DFT results

Compound	Case	Functional	Remark	Result
ion-pair production in the gas phase (e + Ir(CO)(PF₃) → CO⁺ + Ir(PF₃)⁻ + e)	-	B2GP-PLYP-D3(BJ)//ωB97X-D3(BJ)	not checked against measurements; includes a large, rough spin-orbit shift; a ground state's spin is unsure	0 K thermochemical threshold energy 14.65 eV
bare m-HfO₂(001) surface	C atom (in C5H7O2; bonded to O and 2 C; one of 2 alike) of reacted acetylacetone (enol) (split into C5H7O2 (on Hf) and H (on O)), coverage 0.95 per nm²	r²SCAN ΔSCF on r²SCAN+rVV10 geometries	its lab check passed, but had no case like this; the surface is metastable, as it has a lower form; other products may be lower; less sure, as electrons probably drifted into a level that the hole pulls down	binding energy Eb of the carbon 1s level with respect to the vacuum level of the surface without adsorbates (calibrated to one measured line) 293.13 eV